1. C (Fd-3m), Ga on C's site, charge 0, spin 1/2, about C3v symmetry, nucleus: C with 3 C at 1.49 to 1.50 Å and 1 Ga at 1.86 Å, with the most spin: r²SCAN on HSE06 geometries (remark: in a test radical the isotropic part was over 25% off the all-electron value) carbon-13 contact hyperfine coupling 52.2 MHz, dipolar ¹³C hyperfine coupling constant T (A∥ = a_iso + 2T) 36.1 MHz
2. 4H-silicon carbide, Si_C–N_C complex, 4H polytype, charge 0, spin 1/2, on the hexagonal site of C and the quasi-cubic site of C, about Cs symmetry, nucleus: C with 4 Si at 1.88 to 1.89 Å, 5.26 Å from the atom with the most spin: r²SCAN on HSE06 geometries (remark: this charge is never the stable one; in a test radical the isotropic part was over 25% off the all-electron value) carbon-13 contact hyperfine coupling 18.3 MHz, dipolar ¹³C hyperfine coupling constant T (A∥ = a_iso + 2T) 0.17 MHz
3. hexagonal boron nitride, Hᵢ–C_B complex, at the measured lattice, charge +1, spin 1/2, about C3v symmetry, nucleus: C with 1 H at 1.20 Å and 3 N at 1.43 Å, part of the defect, 1.2 Å from the atom with the most spin: r²SCAN on HSE06 geometries (remark: this charge is never the stable one; in a test radical the isotropic part was over 25% off the all-electron value) carbon-13 contact hyperfine coupling 3.25 MHz, dipolar ¹³C hyperfine coupling constant T (A∥ = a_iso + 2T) 13.8 MHz
4. hafnium oxide (Pca2₁, orthorhombic), Hᵢ–C_O complex, charge 0, spin 1/2, on the O site with 3 Hf at a mean 2.10 Å, about C1 symmetry, nucleus: C with 1 H at 1.10 Å and 3 Hf at 2.14 to 2.29 Å, part of the defect and with the most spin: r²SCAN on HSE06 geometries (remark: this charge is never the stable one; the electron may be partly the host's own; in a test radical the isotropic part was over 25% off the all-electron value) carbon-13 contact hyperfine coupling 92.0 MHz, dipolar ¹³C hyperfine coupling constant T (A∥ = a_iso + 2T) 63.8 MHz